Computed values

Compound  System  Functional  Remark  Bader charge of C (ground state) [e]  Bader charge of C (with the core hole, counting its charge) [e]  Adsorbate's gain of Bader electrons with the core hole (which overstates the charge transfer)  Range of the initial-state C 1s shifts over the like atoms (highest less lowest) [eV]
α-cristobalite SiO2(101) with 4.9 Q³ silanols/nm²  C atom (in C16H42N4Zr; bonded to 2 H, N and C; one of 8 alike) of reacted Zr(NEt2)4 (turned into C16H42N4Zr (with H2 from the slab, on O)), coverage 0.61 × 10¹⁴ cm⁻²  r2SCAN on r2SCAN+rVV10 geometries  other products may be lower  0.27  -0.78  0.07  0.59